Computed values

[r2SCAN meta-GGA] Cs2WO3S [P-3]: cell volume per atom = 27.0 A^3/atom
[r2SCAN meta-GGA] Y4As3Se [#139]: volumetric mass density = 5.60 g/cm^3, energy relative to the most stable decomposition products = 1 meV/atom, E_coh = 5.38 eV per atom, density of states at the Fermi energy = 0.21 per eV per atom